First-principles data

N12 run on In2AlAsSb2 (No. 156) finished: lowest optical phonon frequency at Γ (imaginary shown as negative) = 26.20 cm-1
HSE06 hybrid DFT run on Sc4PS4 (No. 87) finished: mean atomic volume = 19.7 Å³ per atom
CAM-B3LYP run on CsRb2AsF6 (R3) finished: mean atomic volume = 21.2 Å³ per atom
r2SCAN meta-GGA run on Nb2N (P42/mnm) finished: mass per unit volume = 8.085 g/cm3, mean NN distance = 2.098 angstrom, a-axis lattice constant = 5.155 angstrom, unit cell dimension c = 3.089 angstrom, ⟨d_NN⟩ (Nb site, 3-fold coordination) = 2.157 angstrom [expt.: Nb2N (hexagonal, P63/mmc): density 8.31 g/cm³ (theoretical density)]
r2SCAN meta-GGA run on ScBa2TaO6 (No. 38) finished: formation energy = -3.48 eV/atom
r2SCAN+rVV10 run on B4N2PAs (No. 25) (remark: doubtful: it includes the strain energy of another functional's geometry) finished: formation energy = -0.20 eV/atom
HSE06+D3(BJ) run on Nb4Se7S (R3m) finished: near-Fermi-level density of states (DOS, window half-width ≈ 0.4 eV) = 0.530 states/eV per atom
r2SCAN meta-GGA run on NbVO5 (No. 40) finished: lowest optical phonon frequency at Γ (imaginary shown as negative) = -40.07 cm-1, mean electronic dielectric constant ε_∞ = 3.394, long-wavelength refractive index n_∞ averaged over polarisation directions = 1.842
r2SCAN meta-GGA run on CaSnS2 (No. 123), biaxially strained by +1.5% in the (001) plane finished: a-axis lattice constant = 4.134 angstrom, unit cell dimension c = 5.729 angstrom, mass per unit volume = 3.780 g/cm3, mean NN distance = 2.865 angstrom, minimum first-shell distance around S = 2.865 angstrom, longest center-to-vertex distance in the S coordination polyhedron = 2.923 angstrom
SevenNet-0 (machine-learned potential) run on NbNi2Al (No. 194) finished: mean atomic volume = 13.8 Å³ per atom
HSE06 hybrid DFT run on Ti3Cu (No. 139) finished: near-Fermi-level density of states (DOS, window half-width ≈ 0.2 eV) = 0.920 states/eV per atom, mean Fermi speed = 2.585 10⁵ m/s
MACE-MPA-0 (machine-learned potential) run on NbTaW (Imma) (remark: without LO-TO splitting) finished: highest-frequency Γ mode without LO–TO splitting = 182 cm-1
r2SCAN meta-GGA run on TaW5 (No. 65), at 3 GPa finished: near-Fermi-level density of states (DOS, window half-width ≈ 0.2 eV) = 0.341 states/eV per atom
r2SCAN meta-GGA run on ZrTa2Ru (No. 99) finished: near-Fermi-level density of states (DOS, window half-width ≈ 0.2 eV) = 0.667 states/eV per atom, mean Fermi speed = 5.351 10⁵ m/s, free-carrier plasma energy averaged over all directions = 5.597 eV, ω_p (basal plane) = 6.208 eV, ω_p ∥ c = 4.111 eV, orientationally averaged ρλ figure of merit = 9.255 10⁻¹⁶ Ω m²
DFT (PBEsol) run on L11 PtPd (No. 166) finished: near-Fermi-level density of states (DOS, window half-width ≈ 0.2 eV) = 1.877 states/eV per atom, mean Fermi speed = 3.523 10⁵ m/s, polycrystalline shear modulus in the Voigt-Reuss-Hill approximation = 69.60 GPa, polycrystalline Young's modulus (Hill) = 191.1 GPa, elastic stiffness c11 = 369.3 GPa, elastic stiffness c12 = 203.6 GPa
DFT-LDA run on HfCuSi2 (No. 129), biaxially strained by +2.4% in the (001) plane finished: near-Fermi-level density of states (DOS, window half-width ≈ 0.2 eV) = 0.421 states/eV per atom
TPSS run on HfIr2In (No. 123) finished: formation energy = -0.61 eV/atom
MACE-MPA-0 (machine-learned potential) run on ScAg5 (No. 123) (remark: without LO-TO splitting) finished: highest-frequency Γ mode without LO–TO splitting = 174 cm-1
r2SCAN meta-GGA run on Cu2OSe (I-42d) (remark: without LO-TO splitting) finished: highest-frequency Γ mode without LO–TO splitting = 459 cm-1
rev-vdW-DF2 run on AgTaCl6 (R-3), at 1 GPa (remark: without LO-TO splitting) finished: highest-frequency Γ mode without LO–TO splitting = 374 cm-1
r2SCAN meta-GGA run on BeZn3S4 (No. 38) finished: hole effective mass m_h* harmonically averaged over directions = 0.478 m₀
HSE06 hybrid DFT run on Ni4Zn3Al (No. 139), using the Pt4Zn3Al cell parameters finished: lowest optical phonon frequency at Γ (imaginary shown as negative) = 90.45 cm-1
optB88-vdW run on H3SBr (R3m), +1.5% uniaxial strain along [1-100] finished: mean atomic volume = 15.3 Å³ per atom
GW (G0W0 from r2SCAN) run on stannite Cu2HgSiTe4, uniaxial ε_[100] = +1.6%, ε_⊥ = 0 finished: theoretical min. direct gap = 0.441 eV